DFT results

Calculations on an isolated slab with 2 metal-atom layers built from bulk P21/c ZrO₂ in the (001) orientation (after adsorption of 2 H₂O per 27 Å² on each of the two surfaces) with LDA on r²SCAN+rVV10 geometries (remark: not checked against measurements) yield an energy measured from the monoclinic (P21/c) bulk and a reservoir of free H₂O at 0 K of -323.1 meV per cation.